Calculated properties

With LC-ωPBE-D3(BJ)/SMD//B3LYP-D4, we obtain for the aqueous reaction B(NH2)2(NHB(OH)(NH2)) + H3PO4 → B(NH2)3 + P(O)(OH)2(OB(OH)(NH2)) (undissociated molecules at 1 mol/L in pure water, no explicit solvent) (remark: checked against only a few measurements) a free energy of reaction ΔGr (T = 25 °C) of -29.8 kJ/mol.
With LC-ωPBE-D3(BJ)/SMD//B3LYP-D4, we obtain for the reaction HF + SiH2(OH)(SiH3) → SiHF(OH)(SiH3) + H2 in aqueous solution (undissociated molecules at 1 mol/L in pure water, no explicit solvent) (remark: checked against only a few measurements; the continuum hydrates HF too weakly) a free energy of reaction ΔGr (T = 25 °C) of -107.6 kJ/mol.